Q: What does PBEsol ΔSCF on r2SCAN+rVV10 geometries give for a surface Ti atom (bonded to H and 5 N; 0.1 Å above the adsorbate-free surface's top heavy atom) beside reacted tBuCOOH (split into C5H9O2 (on Ti) and H (on Ti)) on TiN(100) (clean surface) (at a coverage of 0.86/nm²) (remark: its lab check passed, but had no case like this; its calibration, in a metal, may not carry over; other products may be lower)?
A: The core-level Ti 2p3/2 binding energy (from the Fermi level, calibrated to one measured line) is 454.89 eV.

Q: What does PBEsol ΔSCF on r2SCAN+rVV10 geometries give for a surface Ti atom (bonded to 7 Si, and to F and 2 C of the adsorbate; 0.2 Å above the adsorbate-free surface's top heavy atom) beside reacted hexafluorobutadiene (split into C4F3 (on Si and Ti) and 3 × F (on Ti)) on bare C54-phase TiSi₂(001) (at a coverage of 0.64/nm²) (remark: its lab check passed, but had no case like this; the thin slab distorts; the surface is metastable, as it has a lower form; its calibration, in a metal, may not carry over; other products may be lower)?
A: The core-level Ti 2p3/2 binding energy (from the Fermi level, calibrated to one measured line) is 454.47 eV.